DFT results

DFT-PBEsol gives the (11-20) surface of In5NP2Sb2 [R3m] (8.4 Å film) an ionization energy of 4.92 eV.

DFT-PBEsol predicts that a neutral In-on-As antisite (site 2 of 2) in In6P2As3Sb [P-4m2] (24-atom cell, from the pure elements) has a defect formation energy of 2.08 eV.

HSE12s predicts that the (010) face of CsNa2F3 [#71] (11.4-Å-thick slab) has an electron affinity of 0.81 eV.

HSEsol gives the (010) face of La2Ni2Ga [#15] (5.5-Å-thick slab) a work function of 2.66 eV.

DFT-HSE06 predicts that LaYbSe2S [#36] (remark: doubtful: it includes the strain energy of another functional's geometry) has an energy of mixing from LaYbS3 and LaYbSe3 in the Cmcm structure of 24.32 meV/atom.

DFT-HSE06 gives the (100) face of K3InBr4 [#139] (6.5-Å-thick slab) a surface energy of 0.09 J/m2.

vdW-DF3-opt1 gives neutral V(Ge) (site 7 of 7) in SnGe5 [#25] (Sn-rich environment, 24 atoms per supercell) (remark: doubtful: it includes the strain energy of another functional's geometry) a defect formation energy of 1.95 eV.

DFT-r2SCAN predicts that the (001) surface of CuTeSe [P213] (12.6 Å film) has a density of states within about 0.2 eV of the Fermi level of 0.639 states/eV per atom.

GAM gives a neutral Cl vacancy in CsInVCl6 [P312] (27-atom cell, from the pure elements) (remark: not the ground state; doubtful: it includes the strain energy of another functional's geometry) a defect formation energy of 2.43 eV.

DFT-PBEsol gives a neutral Sr vacancy in SrAl2Se2Te2 [Cccm] (28-atom cell) (remark: doubtful: the moment doesn't fit the electron count, so bands are partly filled on this k-mesh) a net spin moment of the cell of 0.593 μB and a largest spin moment on one atom of 0.073 μB.

BEEF-vdW gives Mo substituting for Ta (site 1 of 2) in Ta3Nb4 [I4/mmm] (1 in 15) a substitution energy of -0.27 eV.

LAK predicts that neutral Hf(V) in Hf2VN3 [#164] (calculated in a cell of 24 atoms) (remark: doubtful) has a density of states within about 0.4 eV of the Fermi level of 0.384 states/eV per atom.

DFT-r2SCAN predicts that LaTaN2O [Pbcm] has a volume of 13.2 Å³/atom.

DFT-HSE06 gives MgMn2Cl6 [#12] (remark: not the ground state) a calculated widest gap near the Fermi level of 4.655 eV, a calculated gap between filled and empty levels of 4.655 eV and a largest spin moment on one atom of 4.612 μB.

DFT-r2SCAN predicts that the (10-10) surface of K2MnGeF6 [R-3] (3.5 Å film) has a surface energy of 0.18 J/m2.

DFT-PBEsol predicts that Au substituting for Cu in CeCu2In [Fm-3m] (1 in 16) has a lattice constant a of 6.662 Å, a mean distance from the doped site to its 8 nearest neighbours of 2.939 Å and a change in volume per atom of 1.280 %.

DFT-r2SCAN predicts that a neutral Ta vacancy in Ta2RuPt [I4/mmm] (32-atom cell) has a mean outward shift of the defect site's first shell of neighbours of -0.084 Å and a largest shift of a host atom of 0.270 Å.

DFT-HSE06 gives the (010) surface of Cs2BaSn2S4 [C2/m] (6.2 Å film) a surface energy of 0.29 J/m2.

r²SCAN+D3(BJ) gives a sheet of HfTiSnS6 [Cm] (3 layers) (remark: doubtful) an electron affinity of 5.86 eV.

MS0 gives the (11-20) surface of MgBeZnTe3 [P3m1] (8.5 Å film) an electron affinity of 2.97 eV.

SevenNet-l3i5 (machine-learned potential) predicts that neutral V(Ga) (site 3 of 3) in Ga3AlNAs3 [#6] (32 atoms per supercell, pure elements as reference) has a defect formation energy of 1.36 eV.

rVV10 gives a vanadium-for-Sb substitution in SnSb2Te4 [#166] (1-in-8 replacement) (remark: doubtful) a net spin moment of the cell of 2 μB.

HSE06+D3 predicts that a sheet of CBiO3 [R-3m] (1 layer) has an ionization energy of 5.89 eV.

DFT-PBEsol predicts that the (101) surface of NiAuSn4 [P4/mmm] (7.4 Å film) has a density of states within about 0.2 eV of the Fermi level of 0.416 states/eV per atom.

DFT-PBEsol gives ordered Ag2GeS2Te0.5Se0.5 [#8] (remark: doubtful) a hole mass (harmonic mean over directions) of 0.159 m_e.

DFT-r2SCAN predicts that neutral S(i) in ordered CdS0.875Se0.125 [#160] (calculated in a cell of 48 atoms) (remark: doubtful: the cell, or its vacuum, may be too small for this result) has a largest shift of a host atom of 1.115 Å.

DFT-PBEsol gives the (010) face of ZnTe [#59] (19.8-Å-thick slab) an electron affinity of 3.61 eV. As measured, ZnTe (F-43m) has an electron affinity of 3.5 eV (approximate value).

DFT-PBEsol gives the (100) face of UOS [#129] (3.7-Å-thick slab) a mean distance to the nearest neighbour of 2.381 Å, a distance between the film's outermost nuclei of 2.802 Å and a shortest distance between two atoms of 2.230 Å.

PET-OMAD-S (machine-learned potential) gives neutral V(Bi) in Zr4Bi3 [#220] (Zr-rich environment, 28 atoms per supercell) a defect formation energy of 1.29 eV.

PET-OMat-S (machine-learned potential) gives YScCSe [#160] a volume of 18.4 Å³/atom.

DFT-PBEsol gives the (100) surface of Fe3Al4 [I4/mmm] (5.9 Å film) a net moment of 0.74 μB/atom.

DFT-PBEsol gives W(Fe) in L21 Co2FeSi (1-in-8 replacement) a substitution energy of 1.54 eV.